Calculated properties

We ran r2SCAN+rVV10 on tetradymite (Bi2Te2S) in No. 166 (under uniaxial strain of -3% in the [11-20] direction, other dimensions fixed) and found that its strain energy per atom is 7.592 meV/atom and its uniaxial stress (+ tensile, − compressive) is -2.621 GPa.
We ran PET-OMat-S (machine-learned potential) on ordered Ga0.6In0.4Bi in No. 119 (+2.4% biaxial strain in (100), no Poisson relaxation) and found that its strain energy per atom is 9.308 meV/atom and its average in-plane stress (tensile positive) is 1.642 GPa.
We ran PET-OMat-S (machine-learned potential) on Y3Si2 in No. 127 and found that its B_0 is 73 GPa.
When ordered Ba0.5Sr2.5NiO4 in No. 5 is calculated with PET-OMat-S (machine-learned potential), the volume is 16.5 Å^3/atom.
When cubic spinel germanium nitride (at 2.5 GPa) is calculated with HSE06, the theoretical lowest direct band-gap energy E_dir is 3.534 eV.
We ran r²SCAN on VRhZn in No. 129 (-3% biaxial strain in (001), no Poisson relaxation) (remark: without LO-TO splitting) and found that its highest Γ-point phonon frequency is 372 1/cm.
We ran HSE06 on ZrPd2 in No. 70 (remark: doubtful: it includes the strain energy of another functional's geometry) and found that its E_f is -0.95 eV/atom.
We ran r²SCAN on strontium peroxide in No. 63 and found that its lowest zone-center optical phonon frequency (negative if imaginary) is 94.00 1/cm.
When CoPdAg2In in No. 156 (+1.6% biaxial strain parallel to (0001)) is calculated with PBEsol+SOC, the magnetic moment per atom is 0.39 μB/atom.
We ran LDA on NiSnF6 in No. 148 ([0001] axis strained uniaxially by -2%) and found that its magnetic moment per atom is 0.25 μB/atom.
When PbLaKSeTe2 in No. 63 is calculated with r²SCAN, the volume is 38.2 Å^3/atom.
We ran TASK on Rb2NaInCl6 in Fm-3m and found that its theoretical band gap is 4.95 eV.